Calculated properties

## SiCl4 on a GaN(0001) slab with NH2 on three out of four top Ga atoms and NH3 on the others, coverage 0.95 per nm², reacted: split into SiNH2Cl3 (with NH2 from the surface, unbound) and Cl (on Ga), 1 Si-Cl bond opened
ωB97M-V//r2SCAN+rVV10 results
remark: not checked against measurements; the slab has an unscreened polarization field; other products may be lower
reactive adsorption energy from the gas (negative if exothermic): -1.65 eV